Computed values

r2SCAN with half a core hole predicts that an O atom (neighbours Ga at 1.85 Å (which has 4 O), Zn at 1.97 Å (5 O), In at 2.12 Å (5 O)) in amorphous-phase InGaZnO4 (defect-free, quenched sample 3, 1 eV broadening, energy scale calibrated to ZnO's measured peak) (remark: such values missed their lab check; a learned potential made the glass) has an oxygen K-edge XAS onset (0.25 Mb cross-section threshold) of 531.84 eV, an O K-edge absorption centroid position in the 528–548 eV window of 538.72 eV, a 1st peak energy in O K-XANES (of 3 peaks) of 534.8 eV, an E_peak (O K-edge XAS, 2nd of 3 peaks) of 539.9 eV and an energy of the 3rd of 3 absorption maxima at the oxygen K edge of 545.1 eV.